Formula & Case & Theory & Remark & Result \\
\hline
PtF5I + HI → PtF4I2 + HF (gas-phase protonolysis) & - & PW6B95-D3(BJ)//ωB97X-D3(BJ) & the same calculation in ωB97M-V missed its lab check on activation energies; a lower saddle may exist; one step's saddle wasn't found in DFT; strong spin-orbit coupling is left out & enthalpy of the activated complex at 298 K relative to the separated-reactant asymptote (triplet route, elementary step 2 of 2) -157.2 kJ/mol \\
gas-phase reaction Si(CH3)2(N(CH3)2)2 + Si(NH2)(OSiH3)3 → Si(CH3)2(NH2)(N(CH3)2) + Si(OSiH3)3(N(CH3)2) & second reactant: a molecular model of an amino group on oxide; surface modeled: silicon oxynitride & r2SCAN-D4//ωB97X-D3(BJ) & not checked against measurements; part of the path wasn't followed, so the barrier may be higher & singlet TS enthalpy at 298 K with respect to the isolated reactants 91.6 kJ/mol \\
gas-phase protolysis WHCp2F + HF → WCp2F2 + H2 & - & ωB97M-V//ωB97X-D3(BJ) & this method missed its lab check on activation energies; DFT didn't confirm the whole path; part of the path wasn't followed, so the barrier may be higher & singlet TS enthalpy at 298 K with respect to the isolated reactants 141.5 kJ/mol \\
gas-phase oxidative addition IrCp + CH4 → IrH(CH3)Cp & - & ωB97M-V//ωB97X-D3(BJ) & this method missed its lab check on activation energies; DFT didn't confirm the whole path; strong spin-orbit coupling is left out & relative enthalpy ΔH of the singlet TS in step 2 of 2 at 298 K (separated reactants as zero) -45.3 kJ/mol \\
Pt(OH)F5 + H2O → Pt(OH)2F4 + HF (gas-phase protonolysis) & - & CCSD(T)//ωB97X-D3(BJ) & the same calculation in ωB97M-V missed its lab check on activation energies; strong spin-orbit coupling is left out; its basis overbinds saddles with such heavy atoms, so the barrier is probably too low & enthalpy of the activated complex at 298 K relative to the separated-reactant asymptote (triplet route, elementary step 2 of 2) 21.9 kJ/mol \\
gas-phase ligand exchange Rh(acac)(cod) + AlI3 → Rh(cod)I + Al(acac)I2 & acac: acetylacetonate, cod: 1,5-cyclooctadiene & PW6B95-D3(BJ)//ωB97X-D3(BJ) & not checked against measurements; a far lower saddle may exist & relative enthalpy ΔH of the singlet TS in step 2 of 2 at 298 K (separated reactants as zero) -152.6 kJ/mol \\
the gas-phase silylation Ta((CH3)3CN)(N(CH3)2)3 + SiHCl3 → Ta((CH3)3CN)(N(CH3)2)2(SiCl3) + HN(CH3)2 & - & r2SCAN-D4//ωB97X-D3(BJ) & not checked against measurements; one step's saddle wasn't found in DFT & relative enthalpy ΔH of the singlet TS in step 1 of 2 at 298 K (separated reactants as zero) 43.1 kJ/mol \\
the gas-phase reaction Hf(CH3O)(MeCp)2(CH3) + HOSiH2OSiH2OH → Hf(OSiH2OSiH2OH)(CH3O)(MeCp)(CH3) + MeCpH & path: direct proton transfer from the second OH; second reactant: a molecular model of a pair of neighbouring silanols; surface modeled: silica; MeCpH: 1-methylcyclopentadiene & r2SCAN-D4//ωB97X-D3(BJ) & not checked against measurements; part of the path wasn't followed, so the barrier may be higher & relative enthalpy ΔH of the singlet TS in step 2 of 2 at 298 K (separated reactants as zero) 2.2 kJ/mol \\
reaction Mo(C3H5)(C5H5)(CO)2 + AlH(CH3)2 → MoH(C5H5)(CO)2 + Al(CH2CHCH2)(CH3)2 in the gas phase & - & r2SCAN-D4//ωB97X-D3(BJ) & not checked against measurements & relative enthalpy ΔH of the singlet TS in step 1 of 2 at 298 K (separated reactants as zero) 57.6 kJ/mol \\
the gas-phase protolysis Pt(MeCp)(CH3)Cl2 + HCl → Pt(MeCp)Cl3 + CH4 & - & PW6B95-D3(BJ)//ωB97X-D3(BJ) & the same calculation in ωB97M-V missed its lab check on activation energies & relative enthalpy ΔH of the singlet TS in step 2 of 2 at 298 K (separated reactants as zero) 140.9 kJ/mol \\
gas-phase ligand exchange NbH3Cp2 + AlCl3 → NbH3CpCl + AlCpCl2 & - & ωB97M-V//ωB97X-D3(BJ) & not checked against measurements & relative enthalpy ΔH of the singlet TS in step 2 of 2 at 298 K (separated reactants as zero) 52.6 kJ/mol \\
the gas-phase ligand exchange WO2Cl2 + Ga(CH3)3 → WO2(CH3)Cl + Ga(CH3)2Cl & - & r2SCAN-D4//ωB97X-D3(BJ) & not checked against measurements; DFT didn't confirm the whole path; part of the path wasn't followed, so the barrier may be higher & singlet TS enthalpy at 298 K with respect to the isolated reactants -7.3 kJ/mol \\
gas-phase ligand exchange Ni(acac)2 + AlH(CH3)2 → NiH(acac) + Al(acac)(CH3)2 & acac: acetylacetonate & PW6B95-D3(BJ)//ωB97X-D3(BJ) & not checked against measurements; a ground state's spin is unsure & enthalpy of the activated complex at 298 K relative to the separated-reactant asymptote (triplet route, elementary step 2 of 2) -121.8 kJ/mol \\
the gas-phase ligand exchange TiCpCl3 + Al(CH3)3 → Ti(CH3)Cl3 + Al(CH3)2Cp & - & ωB97M-V//ωB97X-D3(BJ) & not checked against measurements; a lower saddle may exist & relative enthalpy ΔH of the singlet TS in step 1 of 2 at 298 K (separated reactants as zero) 156.8 kJ/mol \\
the gas-phase ligand exchange Mo((CH3)3CN)2(N(CH3)2)2 + BH3 → MoH((CH3)3CN)2(N(CH3)2) + BH2N(CH3)2 & - & ωB97M-V//ωB97X-D3(BJ) & not checked against measurements & relative enthalpy ΔH of the singlet TS in step 2 of 2 at 298 K (separated reactants as zero) -112.5 kJ/mol \\
gas-phase silylation Ni(Me-amd)2 + Si2H6 → Ni(Me-amd)(SiH3) + SiH3N(C(CH3)(NCH3))(CH3) & Me-amd: N,N'-dimethylacetamidinate & PBE0-D3(BJ)//ωB97X-D3(BJ) & not checked against measurements; spin-contaminated; a far lower saddle may exist & relative enthalpy ΔH of the singlet TS in step 2 of 2 at 298 K (separated reactants as zero) 22.9 kJ/mol \\